First-principles data

Within r2SCAN, CsIr4Al2As2 in P4/mmm, No. 123 is found to have a density of 10.53 g/cm³, an energy above competing phases of 124 meV/atom, a cohesive energy of 5.32 eV/atom and a states at Fermi level of 0.43 per eV per atom. LiTiV2F15 in R3c, No. 161 was studied in r2SCAN+U+rVV10, where its density equals 3.27 g/cm³ and its energy above competing phases equals 19 meV/atom.